At the r2SCAN level, LiAgGe2Cl6 in Pa-3 (window: 120 400) shows a scattering efficiency S of the strongest band at Raman shifts from 120 to 400 cm⁻¹ of 311.0 10⁻⁹ per cm and steradian, a differential Raman cross-section per unit volume summed over all non-LO lines between 120 and 400 cm⁻¹ of 766.2 10⁻⁹ per cm and steradian, an area of the dominant Raman band in the 120–400 cm⁻¹ window normalised to the whole-spectrum area of 24 % and a highest Γ-point phonon frequency without LO–TO splitting of 369 1/cm.